Computed values

Crystal, Space group, Functional, Remark, Formation energy [eV/atom]
YCr4Cu3O12, "Im-3, cubic", optB88-vdW, doubtful: it includes the strain energy of another functional's geometry, -2.01